Simulation summary

| crystal | symmetry | system | functional | surface energy per unit area [J m-2] | measured |
|---|---|---|---|---|---|
| ZnAsP(010) | I2₁2₁2₁ | - | r²SCAN | 0.64 | - |
| GdZnAlGe2 | P3m1 | (10-13) surface | r²SCAN | 1.01 | - |
| TiTaRu₂(211) | Fm3̄m | - | r²SCAN | 2.59 | - |
| α-MnTe | P63/mmc | (20-23) surface | r²SCAN | 0.40 | - |
| CuV₂O₆(101̄) | P1̄ | - | r²SCAN | 0.44 | - |
| GePN3 | P21 | (10-1) surface | r²SCAN | 1.36 | - |
| rocksalt CaO(100) | - | - | r²SCAN | 0.79 | CaO (Fm-3m): mean surface energy 1.31 J/m² (heat of solution) |
| CoAl₂(110) | Fd3̄m | treated as non-magnetic | r²SCAN | 1.99 | - |